Calculated properties

PET-OMAD-S (machine-learned potential) predicts that hcp copper in P63/mmc (-2% equibiaxial strain in (0001)) has a lowest zone-center optical phonon frequency (negative if imaginary) of 97.86 cm-1.

PET-MAD-S 1.6 (machine-learned potential) predicts that InAlSb2 in P-4m2 has a lowest zone-center optical phonon frequency (negative if imaginary) of 48.63 cm-1.

MACE-MPA-0 (machine-learned potential) predicts that Hf3N8Sn3 in Imm2 has a lowest zone-center optical phonon frequency (negative if imaginary) of 41.91 cm-1.

PBEsol gives niobium phosphide in I41md (-2% axial strain in the [110] direction) a lowest zone-center optical phonon frequency (negative if imaginary) of 187.7 cm-1.